First-principles data

r2SCAN predicts that C bound to the Hf vacancy in HfN (Fm3̄m) (C adjacent to 1 N, with N of the host shifted off the regular lattice sites) (remark: not checked against measurements) has an interstitial C–vacancy binding energy without zero-point correction (positive = attractive) of 0.67 eV and an interstitial C–vacancy binding energy including zero-point energy (positive = attractive) of 0.64 eV.
r2SCAN+rVV10 on rescaled r2SCAN geometries predicts that C bound to the Nb vacancy in Nb₂N (P3̄1m) (C adjacent to 5 Nb and 2 N) (remark: not checked against measurements; the lowest interstitial has a host atom off its site, which may take a high barrier to reach; in the undisturbed crystal it would dissolve less, bind to vacancies more strongly and perhaps move faster; a site further from the vacancy may bind it more) has an interstitial C–vacancy binding energy without zero-point correction (positive = attractive) of -0.08 eV and a zero-point-corrected vacancy binding energy E_bind of interstitial C (ZPE from r2SCAN, positive when binding is favorable) of -0.07 eV.
r2SCAN+rVV10 on rescaled r2SCAN geometries gives C bound to the Mo vacancy in Mo₃Al (Pm3̄n) (C adjacent to 4 Mo and 2 Al) (remark: not checked against measurements) an interstitial C–vacancy binding energy without zero-point correction (positive = attractive) of 1.87 eV and a zero-point-corrected vacancy binding energy E_bind of interstitial C (ZPE from r2SCAN, positive when binding is favorable) of 1.91 eV.
PBEsol on rescaled r2SCAN geometries gives C bound to the O vacancy in IrO₂ (P4₂/mnm) (C adjacent to 3 Ir and 1 O) (remark: not checked against measurements) an interstitial C–vacancy binding energy without zero-point correction (positive = attractive) of 4.33 eV and a zero-point-corrected vacancy binding energy E_bind of interstitial C (ZPE from r2SCAN, positive when binding is favorable) of 4.35 eV.
r2SCAN gives the C–vacancy complex in Au (Fm3̄m) (C coordinated by 5 Au) (remark: not checked against measurements) an interstitial C–vacancy binding energy without zero-point correction (positive = attractive) of 0.18 eV and an interstitial C–vacancy binding energy including zero-point energy (positive = attractive) of 0.19 eV.